monoclinic Sc6Ir2O (space group No. 14); DFT-r2SCAN; calculated band gap: 0.0 eV
orthorhombic Bi3SbS6 (space group No. 26); r²SCAN+rVV10; density: 6.26 g/cm³; energy above competing phases: 3 meV/atom; cohesive energy: 3.31 eV/atom
monoclinic BT2 (space group No. 5); DFT-PBEsol; net magnetic moment: 0.0 μB/atom
trigonal MgTi6C3O6(2-1-12) surface (space group No. 162); DFT-r2SCAN; work function: 3.7 eV